First-principles data

[r2SCAN] Cr8Re (301) (I4/mmm): work function = 4.8 eV
[r2SCAN] LaCu2Ge2 (I4/mmm), (103) surface: work function = 3.9 eV
[r2SCAN] CaAg2Ge2 (I4/mmm), (112) surface: work function = 4.3 eV
[r2SCAN] Hf5Ge3 (411) (I4/mcm): work function = 3.8 eV
[r2SCAN] Ti3N2 (11-20) (R-3c): work function = 3.4 eV
[r2SCAN] Y3Rh6Ga5 (Pmmn), (011) surface: work function = 4.1 eV
[r2SCAN] rock salt yttrium antimonide (100): work function = 4.1 eV
[r2SCAN+rVV10] Sc4IrIn3 (103) (P4/mmm): work function = 3.8 eV
[r2SCAN] Dy6Ni2Ga (011) (Immm), no spin: work function = 3.2 eV
[r2SCAN+rVV10] HoAu3Al7 (11-23) (R-3c): work function = 4.1 eV
[r2SCAN] Ca2La2In2N (101) (I41/amd): work function = 2.7 eV
[r2SCAN] TaCoP (Pnma), (013) surface: work function = 4.3 eV
[r2SCAN] Y3GaS2 (10-1) (C2/m): work function = 3.4 eV
[r2SCAN] Tl2Mn2O7 (Fd-3m), (211) surface: work function = 5.5 eV
[r2SCAN] Li2BaMg10 (113) (Fmmm): work function = 3.3 eV
[r2SCAN] scandium digermanide (ScGe2) (Cmcm), (151) slab: work function = 3.6 eV
[r2SCAN] Sc3CdN (110) (Pm-3m): work function = 2.7 eV
[r2SCAN+rVV10] Pt2ZnGa (212) (P4/mmm): work function = 4.9 eV
[r2SCAN] triiron silicide (Fe3Si) (P4/mmm), (101) slab: work function = 4.0 eV
[r2SCAN] Y4IrTe (101) (Pnma): work function = 3.1 eV
[r2SCAN+rVV10] SrMgIn2 (110) (Cmcm): work function = 2.6 eV
[r2SCAN+rVV10] BaInAs (111) (P4/nmm): work function = 3.6 eV
[r2SCAN] Pd5GeSb (10-10) (P63cm): work function = 4.7 eV
[r2SCAN] Mg6Au (130) (Cmcm): work function = 3.8 eV
[r2SCAN] Fe8Co2Si (20-1) (C2/m): work function = 4.8 eV
[r2SCAN] YbMg2Bi2 (11-21) (P-3m1): work function = 4.1 eV
[PBEsol] Sm3NiSi2 (Pnma), (102) surface, no spin: work function = 2.9 eV
[r2SCAN] Ho2Ni5B4 (110) (C2/m), no spin: work function = 4.0 eV
[PBEsol] Ho2Re2C3 (001) (C2/m): work function = 4.6 eV
[r2SCAN+rVV10] Ta2S3 (10-1) (P21/m): work function = 4.6 eV
[r2SCAN] AuTl8 (301) (I4/mmm): work function = 3.6 eV
[r2SCAN] HfMoC2 (P63/mmc), (11-28) surface: work function = 3.7 eV